* freestanding (010)-oriented Hf$_{0.5}$Zr$_{0.5}$O$_2$ thin film 8 cation layers thick, cut from the ferroelectric orthorhombic Pca2_1 phase, polar c axis, layer-by-layer Hf/Zr ordering, no adsorbates: HSE06 on r2SCAN+rVV10 geometries (remark: not checked against measurements; the k-mesh can miss a band edge) mean ionization potential (IP) of the top and bottom surfaces 8.11 eV, electron affinity E$_{vac}$ − E$_C$ (avg. of both sides) 2.86 eV, calculated bandgap energy (counting any surface states) 5.25 eV
* freestanding (111)-oriented HfO$_2$ thin film 5 cation layers thick, cut from the ferroelectric orthorhombic Pca2_1 phase, polar axis c, in-plane lattice relaxed, with areas as cut, with 1 × (OH⁻ added on the positive face and H⁺ added on the negative face) per 45 Å² cell: r2SCAN+rVV10 (remark: the same calculation in HSE06 missed its lab check; sensitive to the arrangement of H; the k-mesh can miss a band edge) IP (bulk VBM, P⁺ surface) 6.63 eV, bulk-referenced IP on the negative side of the polarization 6.59 eV
* free-standing (010) slab of monoclinic (P21/c) ZrO$_2$ with 6 cation layers, 2×1 in-plane supercell, unpassivated: HSE06 on r2SCAN+rVV10 geometries (remark: this method missed its lab check; the k-mesh can miss a band edge) ionization energy from the bulk VBM averaged over both surfaces 8.82 eV